Crystal, Case, Functional, Remark, Mean H-Mo ICOHP for added H bonded to 3 Mo [eV], "Mean ICOBI per H–Mo bond, added H with 3 Mo neighbours"
"initially bare Mo(110), after adsorbing 1.2 H per nm²", 0.84 nm² cell, r2SCAN+rVV10, from a provisional projection, -1.59, 0.23
monolayer MoS2 with 5.7 H per nm² adsorbed, 1.40 nm² cell, r2SCAN+rVV10, "from a provisional projection; this coverage is unstable against its neighbours, or a lower structure was missed", -1.82, 0.26